{"compound": "Cs₃In₂F₉", "space_group": "#164", "method": "r2SCAN", "V/N [Å³ per atom]": 19.7}
{"compound": "Ag2CdGeS4", "space_group": "I-42m", "method": "r2SCAN", "C11 [GPa]": 74.7, "C12 [GPa]": 55.9, "C13 [GPa]": 53.7, "C33 [GPa]": 77.5, "C44 [GPa]": 20.2, "C66 [GPa]": 25.3}
{"compound": "LiCl·H₂O", "space_group": "#63", "method": "r2SCAN shifted to the HSE06 gap", "E_onset (direct absorption, α = 1/μm) [eV]": 6.99, "calculated absorption onset energy minus bandgap [eV]": 0.05, "E_onset (direct absorption, α = 10/μm) [eV]": 7.57, "coefficient of direct absorption for 589 nm light [per μm]": 0.00, "ideal solar conversion efficiency of a 0.5 micron thick PV cell without phonon-assisted absorption [%]": 0.0}
{"compound": "LiYUS₄", "space_group": "#74", "method": "r2SCAN+rVV10", "V/N [Å³ per atom]": 25.0}
{"compound": "LaMnAs₂", "space_group": "#129", "method": "r2SCAN", "free-carrier plasma frequency [eV]": 3.36, "Fermi velocity v_F (rms) [×10⁵ m/s]": 5.26, "resistivity–mean free path product (ρλ) [×10⁻¹⁶ Ω m²]": 27.5, "minimum plasma energy ħω_p [eV]": 0.89, "largest principal plasma frequency [eV]": 4.06, "figure of merit ρλ along the optimal transport axis [×10⁻¹⁶ Ω m²]": 19.3}
{"compound": "NbBr₂Cl₂", "space_group": "#71", "method": "r2SCAN+rVV10", "number of electrons in occupied 4d states per Nb atom": 3.7, "number of electrons in occupied 4p states per Br atom": 5.2, "occupied Br 4p band center relative to the valence band maximum [eV]": -2.80, "number of electrons in occupied 3p states per Cl atom": 5.3, "occupied Cl 3p band center relative to the valence band maximum [eV]": -2.77}
{"compound": "Pt2Cu5Ge", "space_group": "Pbam", "method": "r2SCAN", "interband contribution to ε_2 at 0.5 eV": 119, "interband contribution to ε_2 at 0.75 eV": 67, "interband contribution to ε_2 at 1 eV": 37, "interband contribution to ε_2 at 1.25 eV": 30, "interband contribution to ε_2 at 1.5 eV": 23, "interband contribution to ε_2 at 2 eV": 15}
{"compound": "CuMgPt₂O₆", "space_group": "#65", "method": "r2SCAN+U", "magnetic moment [μ_B/atom]": 0.00}
{"compound": "Ba5Mn3O12F", "space_group": "P63/m", "method": "r2SCAN+U", "in-plane (ab) hole effective mass [m₀]": 16, "hole eff. mass (c direction) [m₀]": 3.8}
{"compound": "Cs3AlSb2", "space_group": "Ibam", "method": "r2SCAN+rVV10", "calculated E_gap [eV]": 0.90}
{"compound": "FrMgAlF₆", "space_group": "#74", "method": "r2SCAN", "V_zz at the Fr nucleus [×10²¹ V/m²]": 1.87, "EFG asymmetry (Fr)": 0.00, "V_zz at the Mg nucleus [×10²¹ V/m²]": -1.24, "EFG asymmetry (Mg)": 0.17, "absolute value of the nuclear quadrupole coupling constant of magnesium [MHz]": 5.96, "highest Mg NQR frequency [MHz]": 1.78}
{"compound": "Na₂Cu₅Si₄O₁₄", "space_group": "#2", "method": "r2SCAN+U", "Si–O nearest-neighbor distance [angstrom]": 1.61, "Cu–O nearest-neighbor distance [angstrom]": 1.87, "Na–O nearest-neighbor distance [angstrom]": 2.30}
{"compound": "Hf3Fe2Ir", "space_group": "P4/mmm", "method": "r2SCAN", "remark": "metallic, and in good metals electrons carry most of the heat", "ratio of bulk modulus to shear modulus": 2.33, "compressional wave velocity [km/s]": 4.38, "shear-wave speed c_s [km/s]": 2.29, "average elastic wave velocity v_m [km/s]": 2.56, "Debye temperature θ_D [K]": 301, "minimum phonon thermal conductivity [W/mK]": 0.78}
{"compound": "CeAsTe", "space_group": "#139", "method": "r2SCAN+rVV10", "D(E_F) with spin-orbit interaction [per eV per atom]": 0.75}
{"compound": "YMn₂Al₂C", "space_group": "#123", "method": "r2SCAN", "PDOS(E_F) of yttrium 4d orbitals per eV per atom of Y": 0.43, "PDOS(E_F) of manganese 3d orbitals per eV per atom of Mn": 0.52, "PDOS(E_F) of aluminum 3p orbitals per eV per atom of Al": 0.15, "PDOS(E_F) of carbon 2p orbitals per eV per atom of C": 0.17}
{"compound": "La4YAs5", "space_group": "I4/m", "method": "r2SCAN+rVV10", "average net Bader charge per La atom [e]": 1.67, "average net Bader charge per Y atom [e]": 1.84, "average net Bader charge per As atom [e]": -1.71}